Computed values

B2GP-PLYP-D3(BJ)//ωB97X-D3(BJ) gives the gas-phase dissociation ScCl2(NHMe) → ScCl2 + NHMe (remark: not checked against measurements) a bond dissociation energy at 0 K of 4.29 eV.

ωB97M-V//ωB97X-D3(BJ) gives the gas-phase dissociation Ge(OH)(Me-amd) → Ge(OH) + Me-amd (Me-amd: N,N'-dimethylacetamidinato) (remark: not checked against measurements) a bond dissociation energy at 0 K of 3.63 eV.

r2SCAN-D4//ωB97X-D3(BJ) gives the gas-phase dissociation AlMe2(NMe3) → AlMe2 + NMe3 (remark: not checked against measurements) a bond dissociation energy at 0 K of 1.03 eV.

PBE0-D3(BJ)//ωB97X-D3(BJ) predicts that the loss of one Sb atom from Sb(OH) to give OH in the gas phase (remark: not checked against measurements) has a bond dissociation energy at 0 K of 3.00 eV.

r2SCAN-D4//ωB97X-D3(BJ) predicts that the gas-phase dissociation Ge(allyl)Cl3 → GeCl3 + allyl (remark: not checked against measurements) has a bond dissociation energy at 0 K of 2.32 eV.

PBE0-D3(BJ)//ωB97X-D3(BJ) predicts that the gas-phase dissociation PS → P + S (remark: not checked against measurements) has a bond dissociation energy at 0 K of 4.49 eV.

ωB97M-V//ωB97X-D3(BJ) gives ClNO2 → NO2 + Cl (gas phase) (remark: not checked against measurements) a bond dissociation energy at 0 K of 1.46 eV.

r2SCAN-D4//ωB97X-D3(BJ) gives HfFCl3 → HfCl3 + F (gas phase) (remark: not checked against measurements) a bond dissociation energy at 0 K of 6.86 eV.

r2SCAN-D4//ωB97X-D3(BJ) gives RuO2I2 → RuO2I + I (gas phase) (remark: not checked against measurements) a bond dissociation energy at 0 K of 1.70 eV.

B2GP-PLYP-D3(BJ)//ωB97X-D3(BJ) predicts that the gas-phase dissociation TiCpBr2 → TiBr2 + Cp (remark: not checked against measurements) has a bond dissociation energy at 0 K of 4.15 eV.

CCSD(T)//ωB97X-D3(BJ) gives the gas-phase dissociation GaMeF2 → GaF2 + CH3 (remark: not checked against measurements) a bond dissociation energy at 0 K of 3.37 eV.

ωB97M-V//ωB97X-D3(BJ) gives the gas-phase dissociation GaMe2(SMe) → GaMe2 + SMe (remark: not checked against measurements) a bond dissociation energy at 0 K of 3.56 eV.

B2GP-PLYP-D3(BJ)//ωB97X-D3(BJ) gives Nb(OH)4(g) dissociating to Nb(OH)3(g) and OH(g) (remark: not checked against measurements; a ground state's spin is unsure) a bond dissociation energy at 0 K of 4.47 eV.

r2SCAN-D4//ωB97X-D3(BJ) gives the gas-phase dissociation BaI2 → BaI + I (remark: not checked against measurements) a bond dissociation energy at 0 K of 3.84 eV.

PBE0-D3(BJ)//ωB97X-D3(BJ) gives the gas-phase dissociation SiH2(NEt2)2 → SiH(NEt2)2 + H (remark: not checked against measurements) a bond dissociation energy at 0 K of 3.72 eV.

ωB97M-V//ωB97X-D3(BJ) predicts that TaBr5 → TaBr4 + Br (gas phase) (remark: not checked against measurements) has a bond dissociation energy at 0 K of 2.61 eV.